formula; method; remark; result
rhombohedral magnesium titanate (01-12) covered by cubic MgAg (100); r2SCAN+rVV10; -; "minimum interfacial distance 1.97 angstrom; potential step due to the interface dipole 0.50 eV"
TaN-terminated tungsten carbide-type tantalum nitride (10−11)/iridium (001) interface; r2SCAN+rVV10; -; interface distance d_int 1.96 angstrom
cubic boron arsenide (110)/tetragonal barium titanate (110); r2SCAN+rVV10 with HSE06 band edges; -; "ΔE_v (BAs relative to BaTiO3) 3.12 eV; ΔE_c (BAs relative to BaTiO3) 1.59 eV"
orthorhombic AlInN2 (010) [wurtzite (10-10)]/monoclinic AlGa3N4 (010) [wurtzite (11-20)]; r2SCAN+rVV10 with HSE06 band edges; -; "ΔE_v (AlInN2 relative to AlGa3N4) 0.33 eV; ΔE_c (AlInN2 relative to AlGa3N4) -0.89 eV"
cubic YbHg (111) covered by hexagonal ZrNi3 (0001); r2SCAN+rVV10; -; "ideal work of separation 3.01 J/m²; minimum interfacial distance 2.63 angstrom; V_CPD 1.08 eV"
In0.0625Al0.1875Ga0.75As/gallium arsenide heterojunction grown on GaAs(110); HSE06 + spin-orbit coupling; -; "ΔE_c (GaAs relative to In0.0625Al0.1875Ga0.75As) -0.092 eV; ΔE_v (In0.0625Al0.1875Ga0.75As relative to GaAs) -0.073 eV; computed energy gap of In0.0625Al0.1875Ga0.75As 1.469 eV; computed energy gap of GaAs 1.304 eV"
yttrium monosilicide on a gallium nitride (10-10) substrate; r2SCAN with HSE06 band edges; this method failed its lab check; "barrier height Φ_Bn 1.04 eV; barrier height Φ_Bp 2.11 eV"
hexagonal tungsten mononitride (0001) contact to cubic zirconia (111); r2SCAN+rVV10 with HSE06 band edges; this method failed a lab check: a barrier's change between two metals on one substrate; "barrier height Φ_Bn 1.38 eV; barrier height Φ_Bp 3.62 eV"
Pna21 BeSiN2(010) on Fd-3m Ge(111); r2SCAN+rVV10 with HSE06 band edges; -; "ΔE_v (BeSiN2 relative to Ge) -2.80 eV; ΔE_c (BeSiN2 relative to Ge) 3.03 eV"
hexagonal tantalum disilicide (10-10) contact to tetragonal copper aluminum disulfide (101); r2SCAN+rVV10 with HSE06 band edges; this method failed a lab check: a barrier's change between two metals on one substrate; "barrier height Φ_Bn 1.61 eV; barrier height Φ_Bp 1.52 eV"
cubic cadmium telluride (110)/monoclinic gallium(III) selenide (010); r2SCAN+rVV10 with HSE06 band edges; -; "ΔE_v (CdTe relative to Ga2Se3) 0.03 eV; ΔE_c (CdTe relative to Ga2Se3) -0.74 eV"
cubic BaNbO3 (110) covered by hexagonal LaGa2 (10-11); r2SCAN+rVV10; -; "ideal work of separation 1.64 J/m²; minimum interfacial distance 2.29 angstrom; V_CPD 0.60 eV"
corundum-type gallium oxide (11−20)/gold (111) interface; r2SCAN+rVV10; this method failed a lab check: a work of adhesion's change between two substrates; "ideal work of separation 0.72 J/m²; metal–substrate work of adhesion W_a (not exceeding 2σ_metal) 0.72 J/m²; Young's contact angle 115 degrees"
trigonal CaO2H2 (0001) covered by cubic cobalt disilicide (111); r2SCAN+rVV10; -; "minimum interfacial distance 2.85 angstrom; potential step due to the interface dipole 0.70 eV"
rhodium (111)/monolayer platinum ditelluride junction; r2SCAN+rVV10 with HSE06 band edges; this method failed a lab check: a barrier's change between two contacts, against spectra; "barrier height Φ_Bn 1.062 eV; barrier height Φ_Bp -0.411 eV"
monolayer PbI2 on Re(10-10); r2SCAN+rVV10; -; "work of adhesion W_adh for rigid separation 0.645 J/m²; vertical distance between the monolayer and the surface 2.678 angstrom; contact work function 4.873 eV; vacuum level (VL) shift due to the added sheet -0.939 eV"
LaPd5 on GaSb(001); r2SCAN; -; energy per unit interface area -0.80 J/m²
monoclinic tantalum pentoxide (100) covered by trigonal strontium metaantimonate (10-11); r2SCAN+rVV10; -; "ideal work of separation 1.32 J/m²; minimum interfacial distance 2.01 angstrom; potential step due to the interface dipole -0.87 eV"
ruthenium aluminide on a zinc selenide (110) substrate; r2SCAN; -; energy per unit interface area 1.09 J/m²
niobium monoboride on an aluminum nitride (000-1) substrate; r2SCAN with HSE06 band edges; this method failed its lab check; "barrier height Φ_Bn 2.07 eV; barrier height Φ_Bp 3.54 eV"
cubic SmRh (100) contact to orthorhombic Bi2Al4O9 (001); r2SCAN+rVV10 with HSE06 band edges; "this method failed a lab check: a barrier's change between two metals on one substrate; 4f levels left out"; "barrier height Φ_Bn 0.72 eV; barrier height Φ_Bp 3.14 eV"
Pm-3m LuMg(100) on P63mc InN(10-10); r2SCAN+rVV10; this method failed a lab check: work of separation; ideal work of separation 3.20 J/m²
tetragonal copper zinc germanium sulfide (001) covered by cubic TbHg (100); r2SCAN+rVV10; -; "minimum interfacial distance 2.66 angstrom; potential step due to the interface dipole -1.48 eV"
P-3m1 La2O3(0001) on I41/amd Mo2N(101); r2SCAN+rVV10; "an idealized interface; this method failed its lab check"; "ion-relaxed inverse interfacial capacitance C_i⁻¹ 0.0 m²/F; ΔEOT in the static (relaxed-ion) limit 0.0 angstrom"